Computed values

Within AM05, I at the Te position (I(Te)) in Li2MgGeTe4 in I-4, no. 82 (sublattice concentration 1/16) is found to have a total magnetization of the cell of 0.999 μ_B and a largest on-site spin moment of 0.201 μ_B.

Within BEEF-vdW, Cd3Zn2Te5 in Cm is found to have an electron effective mass m* of 0.07 m₀.

The (10-10) surface of Ru2RhAl3 in P-3m1 (10.9 Å film) was studied in PBEsol, where its calculated energy band gap equals 0.00 eV.

Within rev-vdW-DF2, Ta5Nb4Pd in P4/mmm is found to have an average DOS within approximately ±0.2 eV of the Fermi level of 1.066 states/eV per atom.

Within PBEsol, Ca4YSe5 in I4/m, no. 87 is found to have an elastic stiffness constant C33 of 141.8 GPa, an elastic stiffness constant C44 of 27.71 GPa, a polycrystalline Poisson's ratio ν (Hill average) of 0.232, a polycrystalline longitudinal sound velocity of 5.011 km s⁻¹, a shear sound speed (polycrystalline) of 2.960 km s⁻¹ and a θD from the mean sound velocity of 336.0 K.

The (100) surface of Ba3Al2Sn2 in Immm (11.4 Å film) was studied in BEEF-vdW, where its average DOS within approximately ±0.2 eV of the Fermi level equals 0.957 states/eV per atom.

Within PBEsol, Cd4ZnSTe4 in R3m, no. 160 is found to have an elastic stiffness constant C33 of 78.11 GPa, an elastic stiffness constant C44 of 13.59 GPa, a polycrystalline Poisson's ratio ν (Hill average) of 0.343, a polycrystalline longitudinal sound velocity of 3.418 km s⁻¹, a shear sound speed (polycrystalline) of 1.672 km s⁻¹ and a θD from the mean sound velocity of 178.2 K.

Al5GaSi6P6 in Cm, no. 8 was studied in BEEF-vdW, where its directionally averaged hole effective mass (harmonic mean) equals 0.322 m₀ and its formation energy referenced to the R3m phases of AlSiP and GaSiP equals -2.698 meV atom⁻¹.

Within HSE06, MgCuP(110) in F-43m, no. 216 (film thickness 10.2 Å) is found to have a γ_surf of 0.79 J m⁻².

A neutral In-on-Ga antisite defect (In(Ga)) (site 6 of 6) in InGa3Sb4 in R3m, no. 160 (relative to the pure elements, supercell of 48 atoms) was studied in SOGGA (remark: doubtful: it includes the strain energy of another functional's geometry), where its formation energy equals 0.09 eV.

Within PBEsol, a neutral Ag vacancy defect (Vac(Ag)) in Ag4BiSb in F-43m, no. 216 (relative to the pure elements, supercell of 24 atoms) (remark: doubtful) is found to have a formation energy of 0.63 eV.

Ag at the Zn position (Ag(Zn)) in ilmenite-type ZnTiO3 in R-3, no. 148 (sublattice concentration 1/8) was studied in PBEsol+SOC, where its total magnetization of the cell equals 0.993 μ_B, its largest on-site spin moment equals 0.401 μ_B and its largest absolute orbital contribution to an atom's magnetic moment equals 0.078 μ_B.